Calculations on tetragonal GeCS₄ (I4̄) (same cell size and shape as GeSiS₄) with PBE0@PBE yield a calculated minimum direct energy gap of 3.807 eV.